Computed values

## W7Co6 [R-3m], (10-11) surface, 8.1 Å film
GGA-PBEsol results
density of states within about 0.2 eV of the Fermi level: 1.134 states/eV per atom

## W3B [Cmcm], (010) surface, 13.8 Å film
OFR2 results
calculated band gap: 0.00 eV

## Na6OTe2 [P-3m1]
HSE12s results
calculated band gap: 2.26 eV

## SrZrP2O8 [P-1], S_O (site 7 of 8), 1 of 32 replaced
r2SCAN+D3(BJ)-ATM results
remark: doubtful: it includes the strain energy of another functional's geometry
substitution energy: 3.72 eV